| crystal | symmetry | case | functional | remark | surface energy σ [J/m2] |
|---|---|---|---|---|---|
| intermetallic Rh4NiZn(010) | C2/m | 3.9 Å slab | PET-OMat-S (machine-learned potential) | - | 2.28 |
| MoIr3 | P63/mmc | (10-10) surface, 4.7 Å film | HSE06 | doubtful: it includes the strain energy of another functional's geometry | 3.17 |
| intermetallic TiPd(110) | P4/mmm | 15.8 Å slab | r2SCAN | - | 2.01 |
| intermetallic Ta5Ru6Cu(001) | Immm | 6.6 Å slab | r2SCAN+D3(BJ)+SOC | doubtful: it includes the strain energy of another functional's geometry | 3.20 |
| AuSn5P4 | I4/mmm | (100) surface, 7.8 Å film | PET-MAD-S 1.6 (machine-learned potential) | - | 0.51 |
| BiIn3S6 | P21/m | (010) surface, 7.7 Å film | r2SCAN+SOC | doubtful: it includes the strain energy of another functional's geometry | 0.41 |
| Zr2InAl | I-4m2 | (100) surface, 8.3 Å film | PBEsol | - | 1.71 |
| intermetallic LaYRhCu(110) | F-43m | 4.9 Å slab | PET-OMAD-S (machine-learned potential) | - | 0.74 |
| intermetallic PdNi5(10-10) | P-3m1 | 6.6 Å slab | LDA | doubtful: it includes the strain energy of another functional's geometry | 2.51 |
| Ag3AsS4(100) | Pmn21 | 11.6 Å slab | LDA | doubtful: it includes the strain energy of another functional's geometry | 0.42 |
| intermetallic Mg4NiCu2(0001) | R-3m | 7.0 Å slab | HSE06 | doubtful: it includes the strain energy of another functional's geometry | 0.84 |
| strontium indium phosphide (SrIn2P2) | R-3m | (11-20)-oriented surface, 4.1 Å slab | r2SCAN+D3(BJ)-ATM | - | 0.75 |
| Fe8Si | I4/mmm | (110) surface, 10.3 Å film | HSE06 | doubtful: it includes the strain energy of another functional's geometry | -0.48 |
| K4OBr2(100) | I4/mmm | 12.8 Å slab | SevenNet-0 (machine-learned potential) | - | 0.17 |
| silver nickel gallium fluoride (Ag2NiGaF8) | Cmmm | (010)-oriented surface, 7.4 Å slab | r2SCAN | - | 0.19 |
| Ca4Zn3Sn | R-3m | (10-10) surface, 7.5 Å film | PET-MAD-S 1.6 (machine-learned potential) | - | 0.82 |
| intermetallic La2PtGa(100) | P21/m | 17.1 Å slab | PBEsol | - | 0.94 |
| aluminum boride (AlB2) | P6/mmm | (10-11)-oriented surface, 18.3 Å slab | HSE06 | doubtful: it includes the strain energy of another functional's geometry | 1.58 |
| strontium rhodium cobalt arsenide (SrRhCoAs2) | I-4m2 | (100)-oriented surface, 7.8 Å slab | PET-OMat-S (machine-learned potential) | - | 0.76 |
| ordered CdS0.2Se0.8(100) | I-4m2 | 8.5 Å slab | HSE06 | - | 0.32 |
| ordered Mg0.5Zn0.5S0.5Se0.5(11-20) | R3m | 8.0 Å slab | vdW-DF-cx | doubtful: it includes the strain energy of another functional's geometry | 0.66 |
| La6P5S | C2/m | (010) surface, 18.9 Å film | r2SCAN | - | 1.41 |
| niobium cobalt gallium antimonide (Nb2Co2GaSb) | I-42d | (110)-oriented surface, 6.1 Å slab | LDA | doubtful: it includes the strain energy of another functional's geometry | 2.60 |
| sodium copper sulfide (NaCu4S4) | P-3m1 | (11-20)-oriented surface, 3.8 Å slab | PBEsol | - | 0.45 |
| intermetallic Y2Rh2Zn(100) | C2/c | 9.5 Å slab | PBEsol | - | 1.48 |
| Ba2La4Sb3O2(101) | I4/mmm | 14.5 Å slab | MACE-MPA-0 (machine-learned potential) | - | 0.58 |
| intermetallic PtCuAl(11-20) | P-3m1 | 8.5 Å slab | EAM (force field) | - | 1.54 |
| intermetallic AgAl(001) | Fd-3m | 6.0 Å slab | EAM (force field) | - | 1.00 |
| intermetallic ZrAg5(110) | P4/mmm | 6.2 Å slab | HISS | doubtful: it includes the strain energy of another functional's geometry | 1.06 |
| Sr3Al2Si2 | Immm | (010) surface, 9.5 Å film | HSE06 | doubtful: it includes the strain energy of another functional's geometry | 0.85 |
| intermetallic Zr2Rh2Au(100) | P4/mbm | 7.3 Å slab | rev-vdW-DF2 | doubtful: it includes the strain energy of another functional's geometry | 2.08 |
| intermetallic Co3Ni(111) | Pm-3m | 4.0 Å slab | mBEEF | doubtful: it includes the strain energy of another functional's geometry | 2.18 |